DFT results

## the reaction SiI3N(CH3)2* → N(CH3)2* + SiI3* on Mo/Si-terminated tetragonal MoSi2(110)
r2SCAN+rVV10//rev-vdW-DF2 results
remark: the same calculation in rev-vdW-DF2 missed its lab check
activation energy from the adsorbed reactant: 1.23 eV
transition-state energy relative to the gas-phase reactant: -1.52 eV

## WS2, W primary knock-on atom (PKA), 2H polytype, 6-fold S-coordinated, 150-atom supercell at 0 K, r2SCAN+rVV10 lattice constants, recoil along [0.69 0.31 -1 -0.51], 31° from the nearest bond direction, impact parameter 1.2 Å to the S atom 2.1 Å ahead, single trajectory at a 17.2 eV recoil
r2SCAN molecular dynamics results
ΔE_pot at 96.65 fs (relative to the pristine crystal): 12.47 eV
ΔE_pot at 141.95 fs (relative to the pristine crystal): 13.91 eV
ΔE_pot at 210.62 fs (relative to the pristine crystal): 13.85 eV
ΔE_pot at 312.8 fs (relative to the pristine crystal): 12.91 eV
ΔE_pot at 469.61 fs (relative to the pristine crystal): 12.30 eV
ΔE_pot at 707.58 fs (relative to the pristine crystal): 12.07 eV

## amorphous InZnO_x (In/Zn = 2/1), O atom (bonded to 3 In and 1 Zn; 3.41 Å from the defect) at an O vacancy holding two H (charge +2; as one H on metal and a hydroxyl; the missing O was bonded to 4 In; nearest metals In at 1.9 Å, In at 2.0 Å, In at 2.4 Å, In at 2.6 Å and In at 3.3 Å)
LAK on r2SCAN geometries results
remark: such values missed their lab check; a learned potential made the glass; includes a lasting rearrangement of the glass
¹⁷O quadrupole coupling constant (C_Q): 1.28 MHz

## amorphous Si36O75H6 cell representing SiO2 with one OH per six silicon atoms, reaction Si-OH + HBr → Si-Br + H2O of one molecule with one Si-OH bond, at one 1.61 Å bond picked as typical, with the attacked Si bonded to 4 O, and the leaving O to 1 H and 1 Si at an angle of 120° to the bond, at the transition state
r2SCAN+rVV10 results
remark: the glass is a bond-switching model; leaves out any barrier to the bond's final parting
net Bader charge of the silicon atom under attack: 3.25 e
Bader effective charge of the departing O atom: -1.42 e
Bader charge on the Br atom of the molecule: -0.62 e
transferred-H Bader charge: 0.59 e